Simulation summary

PET-OMAD-S+D3(BJ) (machine-learned potential) gives MgSiS3 (space group Cc) a bulk elastic modulus of 32 GPa.

PET-OMat-S (machine-learned potential) gives TiVCrN$_{3}$ (space group P$\bar{3}$m1, trigonal) a bulk elastic modulus of 261 GPa.

SevenNet-0 (machine-learned potential) predicts that BaSrNbTiO6 (space group P4mm) (1 + 1 superlattice) has a bulk elastic modulus of 159 GPa.

PBEsol predicts that BaAgAs (space group P6$_{3}$/mmc, hexagonal) has a bulk elastic modulus of 52 GPa.